First-principles data

When the (111) surface of Cd2Ta2O7 (Fd-3m) is calculated with DFT-r2SCAN, the surface energy is 1.42 J/m2.

When a (100)-oriented dysprosium ferrite orthoferrite surface is calculated with r2SCAN+U, the surface energy is 1.40 J/m2.

We ran DFT-r2SCAN on a (012)-oriented ordered TiGe0.5Si0.5 surface (P21/m) and found that its surface energy is 1.36 J/m2.

We ran DFT-r2SCAN on a (001)-oriented KYGeS4 surface (P21) and found that its surface energy is 0.17 J/m2.

When a (111)-oriented MgAl2GeN4 surface (I-42m) is calculated with DFT-r2SCAN (remark: may be polar), the surface energy is 2.65 J/m2.

When the (131) surface of CaCuSi2 (Cmcm) is calculated with DFT-r2SCAN, the surface energy is 0.92 J/m2.

When a (0001)-oriented CdWN2 surface (P63/mmc) is calculated with DFT-r2SCAN, the surface energy is 0.95 J/m2.

We ran DFT-r2SCAN on a (11-20)-oriented SrPd4Ga6 surface (P-6m2) and found that its surface energy is 0.99 J/m2.

When a (30-31)-oriented Co3GaGe2 surface (P6/mmm) is calculated with DFT-r2SCAN, the surface energy is 1.74 J/m2.

We ran r2SCAN+rVV10 on the (10-14) surface of Ca2AsBr (R-3m) and found that its surface energy is 0.55 J/m2.

We ran r2SCAN+rVV10 on a (31-1)-oriented Zn2Sn2Sb3As surface (C2) and found that its surface energy is 0.63 J/m2.

When a (22-1)-oriented InGa2AlO6 surface (C2/c) is calculated with DFT-PBEsol, the surface energy is 1.08 J/m2.

We ran DFT-r2SCAN on a (100)-oriented ordered Mg0.75Zn0.25Te surface (P-43m) and found that its surface energy is 0.53 J/m2.

When the (10-1) surface of Sr3Al3N5 (P-1) is calculated with DFT-r2SCAN, the surface energy is 0.94 J/m2.

We ran DFT-r2SCAN on a (100)-oriented HfZr2N4 surface (Pnma) and found that its surface energy is 1.70 J/m2.

When a (100)-oriented Zr3SiO8 surface (I-42m) is calculated with DFT-r2SCAN, the surface energy is 1.49 J/m2.

When a (100)-oriented InAl2N3 surface (Cmc21) is calculated with r2SCAN+rVV10, the surface energy is 2.23 J/m2.

We ran DFT-r2SCAN on a (10-11)-oriented Co4Ga3Ge surface (R3) and found that its surface energy is 1.56 J/m2.

When a (011)-oriented Hf3PtN surface (Cmcm) is calculated with DFT-r2SCAN, the surface energy is 2.17 J/m2.

When a (101)-oriented MnCoAl2 surface (I4/mmm) is calculated with DFT-r2SCAN, the surface energy is 1.86 J/m2.

When the (010) surface of MnPdO4 (Cmmm) is calculated with DFT-r2SCAN, the surface energy is 1.23 J/m2.

We ran DFT-r2SCAN on a (11-20)-oriented CdInSbTe surface (R3m) and found that its surface energy is 0.35 J/m2.

We ran r2SCAN+rVV10 on a (11-1)-oriented LaMoO4 surface (C2/c) and found that its surface energy is 1.08 J/m2.

When a (210)-oriented KHg(OCN)3 surface (Pnma) is calculated with DFT-r2SCAN, the surface energy is 0.13 J/m2.